Simulation summary

Task: estimate the optB86b-vdW on r2SCAN geometries result for vacancy-assisted Ni migration in TiB2 [P6/mmm, no. 191] (replacing titanium, paired with a vacancy on the Ti sublattice, rich limits from elemental solids or vacancy formation energy falling to zero, secondary compounds ignored) (remark: the same calculation in r2SCAN missed its lab check; may not be converged with the cell's size; an upper bound; diffusion in real samples may be far faster).
Answer: activation energy of diffusion with equilibrium vacancies (Ti-rich) 9.89 eV and activation energy of diffusion with equilibrium vacancies (B-rich) 6.60 eV

Q: What does r2SCAN with HSE06 band edges give for Mn_{Si} in sinoite (Si2ON2) (at the chemical-potential limit giving the lowest formation energy, Δμ(Mn) = -0.56 eV, Δμ(Si) = -1.69 eV (elemental references)) (remark: an unsure finite-size correction; not checked against measurements)?
A: The formation energy with Fermi level at valence band top (charge -3) is 16.59 eV and the formation energy with Fermi level at valence band top (charge -4) is 23.52 eV.

Task: estimate the r2SCAN+rVV10 result for single Cs atom on freestanding 1H-phase MoSe2 monolayer with two Se vacancies on opposite faces at nearest sites (remark: not checked against measurements; assumes that the spin changes freely).
Answer: barrier to pass through the sheet from where it lands 5.40 eV

Q: What does PBEsol give for wurtzite AlN with oxygen substituted on 6.25% of anion sites and a compensating cation-vacancy concentration of 2.08% of cation sites ((0001)-oriented film, -3% biaxial strain, Al47N45O3 supercell) (remark: not checked against measurements)?
A: The static permittivity perpendicular to c (at fixed strain) is 7.68 and the static permittivity along c (at fixed strain) is 9.21.

Task: estimate the PBEsol result for the band of the Ge-H stretch of GeH bonded to Ge and two Si (mixed with the Ge-H stretch of GeH bonded to two Ge and Si; 2 modes per cell) on Si0.5Ge0.5(100), with OH on each dimer's Si and H on its Ge, on alternate sides of the row (cell area 1.2 nm²) (remark: one random arrangement of the alloy).
Answer: harmonic wavenumber (intensity-weighted mean) 1977 cm-1

Q: What does r2SCAN+rVV10 give for the ligand transfer F* + Si(CH3)4 → CH3* + SiF(CH3)3, which hands CH3 to a top Hf atom (originally bonded to 5 F and 3 O) on F-covered monoclinic HfO2(-111), 18.3 F atoms/nm² (1.31 nm² surface cell) (remark: this method missed its lab check on barriers; a higher saddle may lie on the way; other bonds change too; the product has a lower form; the starting site has a lower form; the surface is metastable, as it has a lower form)?
A: The overall barrier (largest rise from any state to a later one, desorption included) is 1.91 eV.

Task: estimate the rev-vdW-DF2//r2SCAN+rVV10 result for the etch reaction ScF3(s) + 2 HCOOH(g) → ScF(HCOO)2(g) + 2 HF(g) of ScF3 (bulk) [Pm-3m] (remark: only r2SCAN+rVV10 has a lab check's verdict).
Answer: overall reaction energy per atom removed 2.94 eV

Q: What does transition-state theory with Eckart tunneling on r2SCAN-D4//ωB97X-D3(BJ) give for the gas-phase reaction MoH2Cp2 + Si(OH)(NH2)3 → MoH2(OSi(NH2)3)Cp + CpH (second reactant: a molecular model of a silanol on nitride; surface modeled: silicon nitride) (remark: not checked against measurements)?
A: The log10 of the rate constant in cm³ molecule⁻¹ s⁻¹ (100 °C, high-pressure limit) is -34.2, the log10 of the rate constant in cm³ molecule⁻¹ s⁻¹ (200 °C, high-pressure limit) is -30.5, the log10 of the rate constant in cm³ molecule⁻¹ s⁻¹ (300 °C, high-pressure limit) is -28.0 and the log10 of the rate constant in cm³ molecule⁻¹ s⁻¹ (400 °C, high-pressure limit) is -26.3.

Task: estimate the RPBE result for the jump of one solute Zn atom into a neighboring Rh vacancy in Rh [Fm-3m, no. 225] (hop length 2.69 Å, hop vector (0, 0.5, 0.5) in units of the lattice vectors a, b, c) (remark: not checked against measurements).
Answer: energy barrier 0.60 eV

Q: What does r2SCAN+rVV10//rev-vdW-DF2 give for the reaction CCCCC* → CCC* + C2* on Al-terminated Al3Ti(110) (remark: not checked against measurements)?
A: The reaction energy (each species adsorbed separately) is -0.76 eV.

Q: What does binary-encounter-Bethe (BEB) theory on Hartree-Fock orbitals with an ωB97M-V threshold give for gaseous SiH3(SiMe3) (name: (trimethylsilyl)silane) (remark: not checked against measurements)?
A: The electron-impact ionization rate coefficient (Maxwellian electrons, kT = 2 eV) is 3.7e-16 m³/s, the electron-impact ionization rate coefficient (Maxwellian electrons, kT = 3 eV) is 3.2e-15 m³/s, the electron-impact ionization rate coefficient (Maxwellian electrons, kT = 5 eV) is 2.2e-14 m³/s and the electron-impact ionization rate coefficient (Maxwellian electrons, kT = 10 eV) is 1.2e-13 m³/s.

Q: What does DD-RSH-CAM give for Ru_{Ga} in cubic GaAs?
A: The distance from the Ru atom to its nearest neighbour, As (charge +1) is 2.36 Å, the displacement of the Ru atom from the lattice site (charge +1) is 0.09 Å, the distance from the Ru atom to its nearest neighbour, As (charge 0) is 2.37 Å, the displacement of the Ru atom from the lattice site (charge 0) is 0.06 Å, the distance from the Ru atom to its nearest neighbour, As (charge -1) is 2.34 Å and the displacement of the Ru atom from the lattice site (charge -1) is 0.27 Å.